First-principles data

With ωB97M(2)//PBE0-D3(BJ), we obtain for the gas-phase reaction CdH2 → CdH + H a bond strength as the dissociation enthalpy at T = 298 K of 300.8 kJ/mol.